Simulation summary

We ran r2SCAN on La3GaO in Pm-3m and found that its net magnetic moment is 0.00 μB per atom. When cubic Cu7Al in Fm-3m, #225 is calculated with r2SCAN, the net magnetic moment is 0.00 μB per atom. We ran rev-vdW-DF2 on orthorhombic Y2Au in Pnma, #62 and found that its net magnetic moment is 0.00 μB per atom. When orthorhombic BaCdO2 in Pnma, #62 is calculated with r2SCAN, the net magnetic moment is 0.00 μB per atom. We ran r2SCAN on beta-TiCu3 and found that its net magnetic moment is 0.00 μB per atom. We ran r2SCAN on trigonal CaZnSeS in P3m1, #156 and found that its net magnetic moment is 0.00 μB per atom. When monoclinic Ge2TeSe in P21/m, #11 is calculated with r2SCAN, the net magnetic moment is 0.00 μB per atom. When triclinic SrLa2Bi2Mg3O12 in P1, #1 is calculated with r2SCANh, the net magnetic moment is 0.00 μB per atom. When tetragonal Sr2Zn5Si3 in P4mm, #99 is calculated with r2SCAN, the net magnetic moment is 0.00 μB per atom. We ran r2SCAN+rVV10 on orthorhombic Sr3As4 in Fdd2, #43 and found that its net magnetic moment is 0.00 μB per atom. When monoclinic SrFeSbO5 in C2/c, #15 is calculated with HSE06, the net magnetic moment is 0.00 μB per atom. We ran r2SCAN on tetragonal CaAlGeH in P4/nmm, #129 and found that its net magnetic moment is 0.00 μB per atom. We ran HSE06 on trigonal SrMg2P2 in P-3m1, #164 and found that its net magnetic moment is 0.00 μB per atom. We ran HSE06 on rhombohedral MnN in R3m, #160 and found that its net magnetic moment is 0.00 μB per atom. When orthorhombic Ba2La3NdCu2O10 in Amm2, #38 is calculated with r2SCAN+rVV10 (remark: 4f moments left out; the magnetic order is undecided), the net magnetic moment is 0.11 μB per atom. When monoclinic Zn3TeS2 in Cc, #9 is calculated with HSE06, the net magnetic moment is 0.00 μB per atom. We ran r2SCAN on triclinic Ti4Ir3 in P-1, #2 and found that its net magnetic moment is 0.00 μB per atom. We ran r2SCAN+rVV10 on monoclinic SrSe3 in Pc, #7 and found that its net magnetic moment is 0.00 μB per atom. When tetragonal HfSiS in P4/nmm, #129 is calculated with r2SCAN+rVV10, the net magnetic moment is 0.00 μB per atom. When NaMnSb in P4/nmm is calculated with r2SCAN, the net magnetic moment is 0.00 μB per atom. When CaMg3Au2 in Pmc21 is calculated with r2SCAN, the net magnetic moment is 0.00 μB per atom. We ran HSE06 on ilmenite-type MgSnO3 in R-3 and found that its net magnetic moment is 0.00 μB per atom. We ran r2SCAN on monoclinic Ag2Ga2SeS3 in C2, #5 and found that its net magnetic moment is 0.00 μB per atom. We ran r2SCAN+rVV10 on AgCd2GaTe4 in Cm and found that its net magnetic moment is 0.00 μB per atom.